Computed values

| formula | symmetry | system | method | remark | work function [eV] |
|---|---|---|---|---|---|
| Mg$_{2}$Rh | I4/mmm, No. 139 | (110) face, 6.7 Å thick film | v2-sregTM | - | 4.09 |
| ordered Ta$_{3}$W$_{0.5}$Mo$_{0.5}$ | I4/mmm, No. 139 | (100) face, 11.4 Å thick film | SOGGA | - | 4.76 |
| Hf$_{3}$Ir$_{2}$RhAl$_{3}$ | P$\bar{6}$2m, No. 189 | (10$\bar{1}$0) face, 18.6 Å thick film | MS-PBEl | - | 4.07 |
| La$_{3}$RhAu | - | (110) surface slab, thickness ≈ 12 Å, indices referred to the ordered cell, Y substituted for the outermost La | HSE06 | - | 3.01 |
| ScNiAl$_{2}$ | Cmcm, No. 63 | (001) face, 6.6 Å thick film | GAM | - | 3.83 |
| Ag$_{2}$ZnF$_{5}$ | Cmcm, No. 63 | (001) face, 10.6 Å thick film | r²SCAN | - | 7.15 |
| Y$_{2}$PtAl | P4/mmm, No. 123 | (110) face, 12.5 Å thick film | SG4 | - | 3.49 |
| PtAu$_{8}$ | I4/mmm, No. 139 | (001) face, 4.1 Å thick film | r²SCAN | - | 5.41 |
| Ni$_{4}$Au$_{3}$ | I4/mmm, No. 139 | (100) face, 4.1 Å thick film | r²SCAN | - | 4.59 |
| TaWN | P4/nmm, No. 129 | (100) face, 9.2 Å thick film | rev-vdW-DF2 | - | 4.11 |
| NbS$_{2}$ | R3m, No. 160 | nanosheet, 2-layer-thick film | vdW-DF2 | - | 5.70 |
| TiNi$_{3}$Zn$_{2}$ | P4/mmm, No. 123 | (110) face, 3.8 Å thick film | PBEsol | - | 4.25 |
| ordered Hf$_{0.8}$Zr$_{0.2}$S$_{0.8}$Se$_{1.2}$ | - | Sb$_{Se}$ (site 4 of 6) in a sheet, 16.7% Sb substitution | vdW-DF-cx | - | 5.65 |
| V2Te3 | C2/m | sheet, 2 layers | rVV10 | - | 4.76 |
| PdSeI$_{2}$ | P$\bar{1}$, No. 2 | (010) face, 12.8 Å thick film | r²SCAN | - | 5.69 |
| ZrVGe | I4/mmm, No. 139 | (001) face, 7.2 Å thick film | r2SCAN+rVV10 | - | 3.08 |
| Rh3Ga2Al2 | R-3m | (0001) surface, 13.5 Å film | HSE06 | doubtful | 4.59 |
| Zr$_{2}$RhAu$_{6}$ | C2/m, No. 12 | (001) face, 12.5 Å thick film | PBEsol | - | 4.71 |
| InSnBi | - | (100) surface slab, thickness ~9 Å, Tl replacing the outermost In atoms | vdW-DF | - | 3.78 |
| La$_{2}$Cu$_{3}$Si | P6$_{3}$/mmc, No. 194 | (10$\bar{1}$0) face, 14.3 Å thick film | r²SCAN | - | 2.50 |
| GdPtP | P$\bar{6}$m2, No. 187 | (11$\bar{2}$0) face, 4.1 Å thick film | PBEsol | - | 3.90 |
| Hf$_{2}$Ta$_{2}$NbC$_{5}$ | I4/mmm, No. 139 | (110) face, 9.0 Å thick film | optB88-vdW | - | 3.75 |
| SrIrSi | P4/nmm, No. 129 | (100) face, 8.2 Å thick film | HSE06 | - | 3.30 |
| Mg$_{6}$AuGa | - | (100) surface slab, t$_{film}$ ≈ 7 Å, surface ∥ parent {110}_tet, Cd replacing the outermost Mg | HLE17 | - | 4.61 |